Simulation summary

Compound; Space group; System; Functional; Remark; Result
MnCo3Ga2; P-3m1; under 1.5 GPa pressure; optB88-vdW; -; net magnetization 0.73 μB per atom
TiZnPb2; P4/mmm; -; HSE03; doubtful; Fermi-surface average of vF 5.243 10⁵ m/s
SnPtS2Se2; Pm; on the lattice of TiPtS2Se2; DFT (LDA); -; calculated smallest direct gap 0.677 eV
FeRh4Zn2Sn; P4/mmm; -; DFT (LDA); -; net magnetization 0.54 μB per atom
Zn4MnSe4Te; I-4; -; DFT-PBEsol; -; lowest zone-center optical phonon frequency (negative if imaginary) 65.42 1/cm
hexagonal lithium peroxide; P6_3/mmc; +1.5% uniaxial strain parallel to [1-100]; GLLB-SC; -; conduction-band effective mass 1.00 m₀
AuAsS; Pca2_1; (001) in-plane biaxial strain of +1.5%; r²SCAN+D3(BJ); -; "strain energy 3.363 meV per atom; ⟨σ∥⟩ (tension positive) 1.655 GPa"
D019 MoCo3; -; (0001) in-plane biaxial strain of +0.5%; PBEsol+SOC; -; "mean density of states in a window of roughly ±0.2 eV centred on EF 0.797 states/eV per atom; maximum site-projected spin moment 0.340 Bohr magnetons; magnitude of the largest atomic orbital magnetic moment 0.012 Bohr magnetons"
Lu8O8H7F; R3m; -; DFT-r2SCAN; -; conduction-band effective mass 0.86 m₀
Ti3Co5; Cmmm; +1% uniaxial strain along [001]; MEAM (force field); -; volume per atom 12.2 Å³/atom
La2MnZnAs2O2; P-4m2; -; BLYP; -; maximum site-projected spin moment 3.498 Bohr magnetons
Ca2In; Pnma; +1% biaxial strain in the (001) plane; DFT-PBEsol; -; "mean density of states in a window of roughly ±0.4 eV centred on EF 0.801 states/eV per atom; strain energy 0.800 meV per atom; ⟨σ∥⟩ (tension positive) 0.603 GPa"
NiN4H6O4; C2/m; under 2 GPa pressure; r²SCAN+rVV10; -; calculated smallest direct gap 1.831 eV
HfNi2Zn; P4/mmm; -; DFT-r2SCAN; -; volume per atom 13.8 Å³/atom
TiMo3S2Se4Te2; P3m1; -; PBEsol+DMFT; -; "maximum dynamically screened moment of a d shell in the paramagnetic state 0.397 Bohr magnetons; highest instantaneous on-site magnetic moment of the d electrons 1.757 Bohr magnetons; m*/m_band 1.208"
Ti2HfMoC4; C2/m; in the unit cell of Ti2VMoC4; r²SCAN+D3(BJ); -; mean density of states in a window of roughly ±0.2 eV centred on EF 0.288 states/eV per atom